r2SCAN predicts that an O atom (bonded to 1 Ga and 2 Zn; 3.03 Å from the defect) at an O vacancy (charge 0; the missing O was bonded to 1 In, 1 Ga and 2 Zn; nearest metals Zn at 1.8 Å, Ga at 1.9 Å, In at 2.0 Å, Zn at 2.5 Å and Zn at 3.7 Å) in InGaZnO$_{4}$ (amorphous, quench rate = 270 K/ps) (remark: not checked against measurements; a learned potential made the glass; with the core hole its sign may differ) has an initial-state ΔBE(O 1s) vs. the O mean in the defect-free film of -0.27 eV and an O 1s binding energy shift in the initial-state approximation, relative to the same atom without the defect of 0.26 eV.